Computed values

According to DFT (LDA), δ-Al3Ni2 has a density of states within about 0.4 eV of the Fermi level of 0.291 states/eV per atom.

At the DFT-PBE level, a neutral N vacancy (next to 3 Ga and 1 Sc) in ScGaAl2N4 [P3m1] (32-atom cell) (remark: doubtful) shows a net spin moment of the cell of 0.114 μB and a largest spin moment on one atom of 0.012 μB.

At the DFT (LDA) level, a neutral Zr-on-Hf antisite in Hf2ZrSnO8 [Fmm2] (24-atom cell, from the pure elements) (remark: doubtful: it includes the strain energy of another functional's geometry) shows a formation energy of -0.03 eV.

According to DFT-PBE, C15 TaV2 has a density of states within about 0.4 eV of the Fermi level of 1.047 states/eV per atom.

At the DFT-PBE level, C2CaGa2 [No. 10] shows a volume of 15.3 Å³ per atom.

According to DFT-PBEsol, neutral Va_Te (site 7 of 7) in ordered MoSe0.25Te1.75 [No. 6] (24-atom cell, from the pure elements) (remark: doubtful: it includes the strain energy of another functional's geometry) has a formation energy of 3.12 eV.

At the PBE+D3(BJ) level, a sheet of Se4SnTa [No. 12] (1 layer) shows a work function of 5.29 eV.

At the HSE06@PBE level, a sheet of BiSb3S3Te3 shows a calculated widest gap near the Fermi level of 1.135 eV and a calculated gap between filled and empty levels of 1.135 eV.